Simulation summary

| Compound | Space group | Functional | Theoretical band gap [eV] |
|---|---|---|---|
| CdZn2F6 (cadmium zinc fluoride) | C2/m | HSE06 | 5.51 |
| Ruddlesden-Popper Ba4Zr3S10 | I4/mmm | HSE06 | 1.19 |
| Ba3Sb2S7 | C2/c | r²SCAN+rVV10 | 2.15 |
| KCaInCl4 | I4mm | r²SCAN+rVV10 | 3.78 |
| Ti-Ir-Zn-Sn compound TiIr4Zn2Sn | P4/mmm | r2SCAN | 0.00 |
| Nb3SBr7 | P3m1 | GW (G0W0@r²SCAN) | 1.64 |
| BaInGe2S6 | C2/c | r²SCAN+rVV10 | 0.00 |
| C9H12N2O3 | P-1 | HSE06 | 4.52 |
| Rb5KI6 (rubidium potassium iodide) | C2/m | HSE06 | 4.93 |
| Cs3TeO3F3 | R3 | HSE06 | 4.78 |
| LaAgCu2F8 | I-4 | HSE06 | 3.75 |
| Rb2GaNpCl6 (rubidium gallium neptunium chloride) | P-1 | HSE06 | 3.53 |